rev-vdW-DF2//r2SCAN+rVV10 gives the reaction Ru* + Hhfac(g) → Ru(hfac)(g) + 0.5 H2(g) at the added Ru atom (originally bonded to 3 Ru) on Ru(0001) with an adatom (1.57 nm² cell) (remark: not checked against measurements; another spin state is close in energy; its electronic state is in doubt) a total reaction energy per atom removed of 3.18 eV.
rev-vdW-DF2//r2SCAN+rVV10 gives the reaction Sc* + 3 F* + 3 SiBr4(g) → Sc vacancy + ScBr3(g) + 3 SiFBr3(g) at a top Sc atom (originally bonded to 5 F) on ScF3(100) at its fivefold site (1.62 nm² cell) (remark: r2SCAN+rVV10 missed its lab check on which materials etch; the vacancy's form may be peculiar to r2SCAN+rVV10) a total reaction energy per atom removed of 4.07 eV.
rev-vdW-DF2//r2SCAN+rVV10 predicts that the reaction Al* + 3 F* + 2 PMe3(g) → Al vacancy + AlF3(PMe3)2(g) at a top Al atom (originally bonded to 2 O and 2 F) on a-Al2O3 surface, F surface density 7.2 nm⁻² (1.11 nm² surface cell) (remark: not checked against measurements; one patch of a glass that a learned potential made; the surface is metastable, as it has a lower form) has a total reaction energy per atom removed of 0.70 eV.
r2SCAN+rVV10 gives the reaction Zr* + 4 F* + 2 CO(g) → Zr vacancy + ZrF4(CO)2(g) at a top Zr atom (originally bonded to already come out onto the surface, 6.4 Å from its site, and has 6 F) on fluorinated (-111)-oriented slab of monoclinic ZrO2 with 18.0 × 10¹⁴ fluorine atoms per cm² (1.33 nm² cell of a rebuilt version of the surface) (remark: not checked against measurements; the surface has many rebuilt forms, and lower ones may exist; the surface is metastable, as it has a lower form) a total reaction energy per atom removed of 1.91 eV.
ωB97M-V//r2SCAN+rVV10 predicts that the etch reaction ZrF4(s) + 2 H(Me2amd)(g) → ZrF2(Me2amd)2(g) + 2 HF(g) (Me2amd = N,N'-dimethylacetamidinate) of solid ZrF4 in C2/c (remark: only r2SCAN+rVV10 has a lab check's verdict) has a total reaction energy per atom removed of 3.36 eV.
ωB97M-V//r2SCAN+rVV10 gives the reaction Hf* + 4 F* + 3 Al(CH3)3(g) → Hf vacancy + HfF(CH3)3(g) + 3 AlF(CH3)2(g) at a top Hf atom (originally bonded to 6 F) on amorphous-state HfF4 (1.39 nm² surface cell) (remark: r2SCAN+rVV10 missed its lab check on which materials etch; one site of one small amorphous model) a total reaction energy per atom removed of 3.73 eV.
ωB97M-V//r2SCAN+rVV10 gives the etch reaction AlF3(s) + 3 HI(g) → AlI3(g) + 3 HF(g) of bulk AlF3 in R-3c (remark: only r2SCAN+rVV10 has a lab check's verdict) a total reaction energy per atom removed of 4.22 eV.
r2SCAN+rVV10 gives the reaction Hf* + 4 F* + 2 SiBr4(g) → Hf vacancy + HfF2Br2(g) + 2 SiFBr3(g) at a top Hf atom (originally bonded to 5 F and 1 O) on a-HfO2 surface, F surface density 6.7 nm⁻² (1.19 nm² surface cell) (remark: this method missed its lab check on which materials etch; one patch of a glass that a learned potential made; the surface is metastable, as it has a lower form) a total reaction energy per atom removed of 3.58 eV.
ωB97M-V//r2SCAN+rVV10 gives the reaction Zr* + 4 F* + 3 Zn(C2H5)2(g) → Zr vacancy + ZrF(C2H5)3(g) + 3 ZnF(C2H5)(g) at a top Zr atom (originally bonded to 6 F) on (100) crystal plane of beta-phase ZrF4, as a surface (1.54 nm² surface cell) (remark: r2SCAN+rVV10 missed its lab check on which materials etch) a total reaction energy per atom removed of 7.22 eV.
ωB97M-V//r2SCAN+rVV10 gives the reaction Ni* + 2 Cl* + 2 HBr(g) → Ni vacancy + NiBr2(g) + 2 HCl(g) at a top Ni atom (originally bonded to 5 Cl) on NiCl2(10-14) (1.44 nm² cell) (remark: r2SCAN+rVV10 missed its lab check on which materials etch) a total reaction energy per atom removed of 3.18 eV.
RPBE//r2SCAN+rVV10 predicts that the etch reaction ZnF2(s) + 2 HCOOH(g) → Zn(HCOO)2(g) + 2 HF(g) of solid ZnF2 in P42/mnm (remark: only r2SCAN+rVV10 has a lab check's verdict) has a total reaction energy per atom removed of 1.10 eV.
r2SCAN+rVV10 gives the etch reaction GaF3(s) + Hhfac(g) → GaF2(hfac)(g) + HF(g) of solid GaF3 in R-3c a total reaction energy per atom removed of 2.07 eV.
RPBE//r2SCAN+rVV10 predicts that the etch reaction LaF3(s) + 2 CH4(g) → LaF(CH3)2(g) + 2 HF(g) of solid LaF3 in P-3c1 (remark: only r2SCAN+rVV10 has a lab check's verdict) has a total reaction energy per atom removed of 7.98 eV.
RPBE//r2SCAN+rVV10 gives the etch reaction Mo(s) + 2 HCOOH(g) → Mo(HCOO)2(g) + H2(g) of Mo (bulk) in Im-3m (remark: only r2SCAN+rVV10 has a lab check's verdict) a total reaction energy per atom removed of 2.28 eV.
r2SCAN+rVV10 predicts that the etch reaction CuCl2(s) + N2H4(g) → CuCl2(N2H4)(g) of bulk CuCl2 in C2/m has a total reaction energy per atom removed of 0.48 eV.
r2SCAN+rVV10 gives the etch reaction 1/2 La2O3(s) + 3 HCOOH(g) → La(HCOO)3(g) + 1.5 H2O(g) of solid La2O3 in P-3m1 a total reaction energy per atom removed of 0.16 eV.
r2SCAN+rVV10 gives the reaction Ti* + 4 CF3COOH(g) → Ti vacancy holding 4 H + Ti(CF3COO)4(g) at a top Ti atom (originally bonded to 5 O) on bare r-TiO2(110) (r = rutile) (1.15 nm² surface cell) (remark: this method missed its lab check on which materials etch; sensitive to the slab's thickness) a total reaction energy per atom removed of -1.12 eV.
ωB97M-V//r2SCAN+rVV10 predicts that the etch reaction 1/2 Ga2O3(s) + 3 HCOOH(g) → Ga(HCOO)3(g) + 1.5 H2O(g) of solid Ga2O3 in C2/m (remark: only r2SCAN+rVV10 has a lab check's verdict) has a total reaction energy per atom removed of 0.59 eV.
HSE06-D3(BJ)//r2SCAN+rVV10 predicts that the reaction Sn* + 4 F* + 4 Hhfac(g) → Sn vacancy + Sn(hfac)4(g) + 4 HF(g) at a top Sn atom (originally bonded to 6 F) on SnF4 (001) surface (1.65 nm² surface cell) (remark: r2SCAN+rVV10 missed its lab check on which materials etch) has a total reaction energy per atom removed of 3.95 eV.
r2SCAN+rVV10 predicts that the reaction Y* + 3 F* + SiH4(g) → Y vacancy + YHF2(g) + SiH3F(g) at a top Y atom (originally bonded to 8 F) on YF3(010) (1.66 nm² cell) (remark: this method missed its lab check on which materials etch) has a total reaction energy per atom removed of 7.81 eV.
ωB97M-V//r2SCAN+rVV10 gives the etch reaction LiF(s) + C2H6(g) → Li(C2H5)(g) + HF(g) of solid LiF in Fm-3m (remark: only r2SCAN+rVV10 has a lab check's verdict) a total reaction energy per atom removed of 5.71 eV.
ωB97M-V//r2SCAN+rVV10 gives the etch reaction InF3(s) + 3 Hacac(g) → In(acac)3(g) + 3 HF(g) of solid InF3 in R-3c (remark: only r2SCAN+rVV10 has a lab check's verdict) a total reaction energy per atom removed of 1.70 eV.
HSE06-D3(BJ)//r2SCAN+rVV10 gives the reaction Zn* + 2 F* + Sn(acac)2(g) → Zn vacancy + ZnF(acac)(g) + SnF(acac)(g) at a top Zn atom (originally bonded to 4 F and 1 O) on F-terminated wurtzite ZnO(10-10) with 11.9 F/nm² (1.34 nm² surface cell) (remark: r2SCAN+rVV10 missed its lab check on which materials etch; the surface is metastable, as it has a lower form) a total reaction energy per atom removed of 1.81 eV.
ωB97M-V//r2SCAN+rVV10 gives the reaction Ni* + 2 F* + CH4(g) → Ni vacancy + NiF(CH3)(g) + HF(g) at a top Ni atom (originally bonded to 5 F) on NiF2 (110) surface (1.20 nm² surface cell) (remark: r2SCAN+rVV10 missed its lab check on which materials etch) a total reaction energy per atom removed of 6.86 eV.
r2SCAN+rVV10 predicts that the etch reaction 1/2 Y2O3(s) + 3 HCl(g) + TMEDA(g) → YCl3(TMEDA)(g) + 1.5 H2O(g) (TMEDA = tetramethylethylenediamine) of solid Y2O3 in Ia-3 has a total reaction energy per atom removed of -1.29 eV.
r2SCAN+rVV10 predicts that the reaction Mg* + 2 F* + 2 PMe3(g) → Mg vacancy + MgF2(PMe3)2(g) at a top Mg atom (originally bonded to 5 F) on MgF2(110) (1.58 nm² cell) (remark: not checked against measurements) has a total reaction energy per atom removed of 4.22 eV.